First-principles data

Formula & Space group & Method & Mean distance from the Bi site to its 5 nearest neighbours [Å] \\
\hline
MgBi₂O₆ & #12 & GGA-PBEsol & 2.123 \\